First-principles data

- P63/mmc MoSe2(0001) on P-3m1 AgScSe2(10-10): r2SCAN+rVV10 work of separation 0.256 J/m², shortest distance across 3.37 Å, interface dipole -0.0267 eV
- Pt (001)/Sr-terminated SrZrO₃ (010) (orthorhombic perovskite structure) stack: r2SCAN+rVV10 (remark: this method failed a lab check: a work of adhesion's change between two substrates) work of separation 1.50 J/m², work of adhesion (at most twice the metal's surface energy) 1.50 J/m², contact angle 114 degrees